{"compound": "monoclinic HfO2", "system": "C substitutional on O (C_O), charge -1, spin 1/2, on the O site with 4 Hf at a mean 2.20 Å, about C1 symmetry, nucleus: Hf with 6 O at 2.08 to 2.24 Å and 1 C at 2.20 Å, 2.2 Å from the atom with the most spin", "method": "HSE", "remark": "this charge is never the stable one", "Voronoi atomic spin population ρ [electrons]": -0.001, "s contribution to the site's PAW-sphere spin magnetisation [electrons]": -0.001, "p-projected spin magnetization within the atom's PAW sphere [electrons]": -0.001, "d contribution to the site's PAW-sphere spin magnetisation [electrons]": -0.003}
{"compound": "free-standing rutile (P42/mnm) TiO2(110) slab with 4 cation layers", "system": "under +2% biaxial strain, clean surfaces", "method": "one-shot HSE06 on r²SCAN+rVV10 orbitals and geometries", "remark": "not checked against measurements; these methods wrongly put other TiO2 phases below rutile", "energy relative to the bulk rutile (P42/mnm) phase without strain [meV per cation]": 204.0, "energy of the equally strained crystal that it was cut from relative to the bulk rutile (P42/mnm) phase without strain [meV per cation]": 57.7}
{"compound": "isolated system of one neutral lithium atom and one neutral thallium atom", "system": "lowest state identified, spin-unrestricted SCF", "method": "scalar-relativistic r²SCAN", "2M_S at R = 0.4 Å": 2, "2M_S at R = 0.45 Å": 2, "2M_S at R = 0.5 Å": 2, "2M_S at R = 0.6 Å": 2, "2M_S at R = 0.7 Å": 2, "2M_S at R = 0.8 Å": 2}
{"compound": "beta-Ga2O3", "space_group": "C2/m", "system": "Si on Ga's site, charge +1, on the Ga site with 4 O at 1.84 to 1.87 Å", "method": "r²SCAN", "net atomic charge from Bader analysis for one O atom 1.6 Å from the center of the defect [e]": -1.50, "average Bader charge of 3 O atoms 1.7 Å from the defect center [e]": -1.49, "average Bader charge of 2 Ga atoms 3.0 Å from the defect center [e]": 1.92, "average Bader charge of 5 Ga atoms 3.3 Å from the defect center [e]": 2.00, "average Bader charge of 3 O atoms 3.3 Å from the defect center [e]": -1.30, "net atomic charge from Bader analysis for one O atom 3.4 Å from the center of the defect [e]": -1.29}
{"compound": "amorphous Al2O3 with 7.2 OH per nm²", "system": "reaction OH* + BuCCH → C6H9* + H2O (BuCCH = 1-hexyne), 1.11 nm² cell", "method": "r²SCAN+rVV10", "remark": "this method missed its lab check on barriers; one patch of a glass that a learned potential made; the slab has a lower form", "ETS − E(separated reactants) [eV]": 0.30}
{"compound": "Ge-I", "system": "Mn at a substitutional site (Mn_Ge), most favourable atomic arrangement for each defect charge", "method": "HSE", "(0/-1) charge transition level above the VBM at -1.5% hydrostatic volume change [eV]": 0.167, "(0/-1) charge transition level above the VBM at +1.5% hydrostatic volume change [eV]": 0.152, "(0/-1) transition level above the valence band maximum under -2% biaxial (001) in-plane strain, for the lowest-energy orientation [eV]": 0.162, "Fermi level above EV at which the stable charge state changes between 0 and -1, for the lowest-energy defect orientation at +1% strain under uniaxial stress along [110] [eV]": 0.140}
{"compound": "tetragonal Zr3Te", "space_group": "No. 82", "system": "relaxed using the r2SCAN functional", "method": "HSE06 + Boltzmann transport with a constant mean free path", "remark": "the same calculation in r2SCAN missed its lab check", "apparent carrier conc. n_Hall at 295 K (from magnitude of avg. RH) [×10²² cm⁻³]": 1.89, "Hall mobility μH at 295 K per nanometer of mean free path [cm²/Vs]": 0.694}
{"compound": "a bilayer of α-In2Se3 (fourfold side up) on α-In2Se3 (fourfold side down) in AbBcA AcBbA stacking", "system": "under a vertical pressure of 2 GPa, sites lettered from the bottom, anions in capitals", "method": "rev-vdW-DF2", "remark": "not checked against measurements; a layer's own planes slip at some shifts, so it may keep its form only by symmetry; sensitive to the choice of valence shells", "energy (enthalpy) relative to AbBcA BaCcB stacking [meV per unit cell]": 257.65, "spacing of the atomic planes bounding the van der Waals gap [Å]": 3.469}
{"compound": "β-phase Si3N4(0001) covered by 6.0 OH and 6.0 NH per nm²", "system": "acetylacetone (enol) adsorbed, 1.50 nm² periodic slab, gas held at 10 Pa", "method": "transition-state theory on r²SCAN+rVV10", "remark": "not checked against measurements; the slab has a lower form", "log10 of the fractional coverage of physisorbed or chemisorbed intact molecules in equilibrium with the gas at 250 °C, not counting reactions": -6.2}
{"compound": "C(CH2CH3)CH2CH2CH2CHCH ring adsorbed on Mo(321)", "method": "rev-vdW-DF2", "minimum adsorbate–surface C–Mo distance [Å]": 2.19, "minimum adsorbate–surface H–Mo distance [Å]": 2.04, "r_max(C–C), adsorbate-internal bonds [Å]": 1.53, "length of the C–H bond in the adsorbed state [Å]": 1.16}
{"compound": "acetylacetone (enol) adsorbed on hydroxylated wurtzite ZnO(10-10), with 3.0 terminal OH, 3.0 bridging OH and 3.0 H2O per nm²", "system": "coverage 0.75 × 10¹⁴ cm⁻², molecular state", "method": "RPBE-D3//r²SCAN+rVV10", "remark": "not checked against measurements; at best metastable, as a reacted form is lower in r2SCAN+rVV10", "E_slab+ads − E_slab − E_ads,free [eV]": -0.62}
{"compound": "gas-phase ion-pair dissociation e⁻ + SnFCl3 → SnFCl2⁺ + Cl⁻ + e⁻", "method": "B2GP-PLYP-D3(BJ)//ωB97X-D3(BJ)", "remark": "not checked against measurements", "Eth (thermochemical, 0 K) [eV]": 9.05}
{"compound": "otherwise clean GaN(10-10) surface", "system": "reaction Ga(CH3)2* → GaCH3* + CH3* (decomposition of an adsorbed fragment; the group's CH3 moves to a surface Ga atom that is three or more bonds from its site, and its Ga atom bonds to a surface N atom that is two bonds from its site) at two bonded surface atoms (Ga-H and N-Ga(CH3)2), cell cross-section 1.32 nm² parallel to the surface", "method": "transition-state theory on r²SCAN+rVV10", "remark": "this method missed its lab check on barriers", "log₁₀ of the first-order rate constant for barrier crossing at 700 °C, in s⁻¹": 11.3, "log₁₀ of the first-order rate constant for barrier crossing at 900 °C, in s⁻¹": 11.4, "log₁₀ of the first-order rate constant for barrier crossing at 1100 °C, in s⁻¹": 11.5}
{"compound": "pre-reactive complex in the gas-phase reaction of Al(CH3)3 with HOSiH2OSiH2OH to give Al(OSiH2OSiH2OH)(CH3)2 and CH4", "system": "singlet; path: proton relay through the neighboring OH; second reactant: a molecular model of a pair of neighbouring silanols; surface modeled: silica", "method": "ωB97X-D3(BJ)", "Mayer bond order (MBO) of the H–C bond created during the reaction": 0.07, "distance between the H and O atoms that become bonded in the reaction [Å]": 2.58, "Mayer bond order (MBO) of the H–O bond created during the reaction": 0.02}
{"compound": "amorphous Hf0.5Zr0.5O2 on an amorphous SiO2 substrate", "system": "mean line of the regular Hf atoms inside the amorphous Hf0.5Zr0.5O2 in a stack", "method": "HSE06 ΔSCF", "remark": "one small model of the interface", "Hf 4f core-electron binding energy shift (ΔCEBE) from gas-phase HfF4 (vacuum-level reference) to the solid (amorphous Hf0.5Zr0.5O2 VBM reference) [eV]": -11.49}
{"compound": "germanium-doped InP (F-43m) with a dopant concentration of 7.3×10²⁰ atoms/cm³ (3.7% of the phosphorus replaced)", "system": "periodically repeated neutral impurities, r2SCAN+rVV10 lattice of the pure host", "method": "r²SCAN", "remark": "not checked against measurements", "difference in Fermi level depth in the valence band (with SOC minus without, undoped host, rigid bands, equal hole count) [eV]": 0.027}
{"compound": "orthorhombic TiSi2", "space_group": "No. 70", "system": "C interstitial defect (C_i), axes labelled so that c > b > a", "method": "GGA-PBEsol", "remark": "not checked against measurements", "formation energy relative to the most stable C site in the extreme Ti-rich limit, where a native defect has zero formation energy [eV]": 0.00, "formation energy relative to the most stable C site in the extreme Si-rich limit, where a native defect has zero formation energy [eV]": 0.00, "formation energy relative to the most stable C site, at the midpoint of the chemical potential range [eV]": 0.00}
{"compound": "bare W(110)", "system": "reaction Zr(NMe2)4 → C8H23N4Zr* + H* (by C-H scission; Zr(NMe2)4 = tetrakis(dimethylamido)zirconium) at a full inhibitor layer of aniline (bound by aniline → C6H6N* + ½ H2; 2.0 per nm²), 1.48 nm² cell", "method": "rev-vdW-DF2//r²SCAN+rVV10", "remark": "not checked against measurements", "ETS − E(separated reactants) [eV]": -0.31, "ΔE‡ shift of the TS level by the inhibitor (inhibited − uninhibited, best site on each) [eV]": 2.90, "adsorbed-product state energy with respect to the isolated reactants [eV]": -1.17}
{"compound": "dissociation of adsorbed COOH into adsorbed COH and O on Ru(10-11)", "method": "harmonic transition-state theory on r²SCAN+rVV10//rev-vdW-DF2", "remark": "the same calculation in rev-vdW-DF2 missed its lab check on barriers", "decadic logarithm of the forward rate coefficient in s⁻¹ at 200 °C": 5.6, "decadic logarithm of the forward rate coefficient in s⁻¹ at 300 °C": 6.9, "decadic logarithm of the forward rate coefficient in s⁻¹ at 400 °C": 7.9, "log10 of the site-normalized backward rate constant in s⁻¹ at unit coverages, 300 °C": -3.2}
{"compound": "tBuCOOH adsorbed on dried amorphous SiO2, with strained, exposed Si and 1.4 free OH per nm²", "system": "coverage 0.69 × 10¹⁴ cm⁻², molecular state", "method": "r²SCAN+rVV10", "remark": "one small patch, and a learned potential made the glass; the surface is metastable, as it has a lower form; at best metastable, as a reacted form is lower in r2SCAN+rVV10", "adsorbate charge state from Bader charge analysis (net charge, electron gain negative) [e]": -0.03, "shift in the local vacuum level above the surface upon adsorption [eV]": -0.75}
{"compound": "isolated system of one neutral indium atom and one neutral thallium atom", "system": "energies in the center-of-mass system, collision at zero impact parameter, lowest state found", "method": "scalar-relativistic PBE0", "remark": "not checked against measurements; lacks spin-orbit coupling, which matters here", "minimum internuclear distance at a collision energy of 1 eV [Å]": 2.192, "minimum internuclear distance at a collision energy of 3 eV [Å]": 2.046, "minimum internuclear distance at a collision energy of 10 eV [Å]": 1.813, "minimum internuclear distance at a collision energy of 30 eV [Å]": 1.565, "minimum internuclear distance at a collision energy of 100 eV [Å]": 1.286}
{"compound": "amorphous mixed oxide of indium, gallium and zinc in the atomic proportions 1:1:4", "system": "Ga atom (neighbours O at 1.85, 1.86 and 1.88 Å; H at 1.60 Å; nearest metal In at 2.97 Å; 1.6 Å from the defect) at an O vacancy holding one H (charge -1; as H on metal; the missing O was bonded to 1 In, 1 Ga and 1 Zn; nearest metals Ga at 2.0 Å, In at 2.1 Å, Zn at 2.4 Å, In at 3.2 Å and Zn at 3.5 Å)", "method": "r²SCAN", "remark": "not checked against measurements; a learned potential made the glass; it may ionize in a larger cell; metals trap two of the electrons, and in HSE06 such forms are almost never as stable as charge +1; without the cell's charged background, about 0.2 eV higher per unit of positive charge; with the core hole its sign may differ", "initial-state Ga 1s core-level binding energy shift relative to the Ga average in the defect-free film [eV]": -0.01, "Ga 1s BE shift (initial state only, same atom, defective minus pristine) [eV]": 0.05}
{"compound": "gas-phase ion-pair dissociation e⁻ + BFBr → BF⁺ + Br⁻ + e⁻", "method": "r²SCAN-D4//ωB97X-D3(BJ)", "remark": "not checked against measurements", "Eth (thermochemical, 0 K) [eV]": 9.93}
{"compound": "the gas-phase reaction MoBr4 + H2 → MoHBr3 + HBr", "method": "transition-state theory on ωB97M-V", "remark": "not checked against measurements; oxidative addition wasn't searched", "log10 of the pseudo-first-order rate constant in s⁻¹ at 100 Pa of co-reactant and 200 °C": -8.6, "log10 of the pseudo-first-order rate constant in s⁻¹ at 100 Pa of co-reactant and 300 °C": -6.2, "log10 of the pseudo-first-order rate constant in s⁻¹ at 100 Pa of co-reactant and 400 °C": -4.5}
{"compound": "gas-phase reaction ReCp(CO)2(PH3) → ReCp(CO)2 + PH3", "method": "a collision-limit estimate on PBE0-D3(BJ)", "remark": "not checked against measurements", "log10 k∞ (s⁻¹), upper bound, 200 °C": -8.8, "log10 k∞ (s⁻¹), upper bound, 300 °C": -4.1, "log10 k∞ (s⁻¹), upper bound, 400 °C": -0.9}
{"compound": "amorphous mixed oxide of indium, gallium and zinc in the atomic proportions 1:4:1", "system": "O atom (of a hydroxyl; neighbours Ga at 1.94 Å (which has 4 O), Zn at 2.04 Å (4 O); H at 0.970 Å; 0.97 Å from the defect) at interstitial H (charge +1; as a hydroxyl; nearest metals Ga at 2.5 Å, Zn at 2.5 Å, In at 3.0 Å, Ga at 3.4 Å and In at 3.4 Å)", "method": "HSE06 on r²SCAN geometries", "remark": "such values missed their lab check; a learned potential made the glass", "C_Q(¹⁷O) [MHz]": -6.04, "asymmetry parameter of the nuclear quadrupole interaction": 0.58}
{"compound": "polar orthorhombic (Pca21) HfO2 with uncompensated vacancies on 3.12% of the O sites", "system": "(111) film at 0% biaxial strain, Hf32O62 cell, single domain, axis 1 the long one and 3 along the polarization as counted from fluorite", "method": "r²SCAN", "remark": "not checked against measurements", "elastic constant C44 [GPa]": 96, "elastic constant C55 [GPa]": 93, "elastic constant C66 [GPa]": 136}
{"compound": "gaseous ZnCl2(NCMe)", "system": "name: (acetonitrile)dichlorozinc", "method": "ωB97M-V without VV10//ωB97X-D3(BJ)", "total dipole moment [D]": 9.46}
{"compound": "O-bound H⁺ at the 180° DW on (010) in o-Hf0.5Zr0.5O2 (Pca2_1)", "system": "wall propagation with each O staying in its own cation tetrahedron, tetragonal mode unflipped, zero polar-layer shift, (001)-layered cations, defect charge +1, 3-fold O site at (0.25, 0.75, 0.25) of the nonpolar prototype cell, areal defect density 1/(53 Å²)", "method": "HSE06 on r²SCAN+rVV10 geometries", "remark": "not checked against measurements", "domain-wall propagation barrier in the absence of the defect, at equal wall area [eV]": 0.145}
{"compound": "free-standing (011) slab of polar orthorhombic (Pca21) ZrO2 with 8 cation layers", "system": "spontaneous polarization along c, positive termination gains 1 F⁻ and negative termination has 1 O swapped for F, both per 38 Å²", "method": "r²SCAN on r²SCAN+rVV10 geometries", "remark": "not checked against measurements", "surface formation energy (mean of both faces, relative to the crystal and free HF and H2O at 0 K) [J/m2]": 0.9, "energy measured from bulk monoclinic (P21/c) and reservoirs of free HF and H2O at 0 K [meV per cation]": 313.7, "E(parent bulk) − E(monoclinic P21/c bulk) [meV per cation]": 50.0, "vacuum level of the positively polarized surface relative to the negatively polarized surface [eV]": 1.97}
{"compound": "CoSi2(113)", "system": "CaF2 type, unreconstructed, vicinal of (111), intact Si-Co-Si terrace layer, 3rd lowest-energy edge (PBEsol, midpoint μ), min. CN = 4 at Co, ΔN_Si = −1 per period vs. bulk + terraces", "method": "LDA on rescaled PBEsol geometries", "remark": "not checked against measurements", "surface formation energy (chemical potentials midway between the pure elements' limits) [J/m2]": 2.7}
{"compound": "Si(100)-(2×1) with every dimer capped by one OH and one H, the OH groups aligned on one side of the row", "system": "F atom (bonded to Si of the surface; one of 2 alike) of reacted F2 (split into 2 × F (on Si)), coverage = 0.85/nm2", "method": "PBEsol ΔSCF on r²SCAN+rVV10 geometries", "remark": "not checked against measurements; other products may be lower", "F 1s binding energy minus that of F bonded to F in gaseous F2 [eV]": -6.84}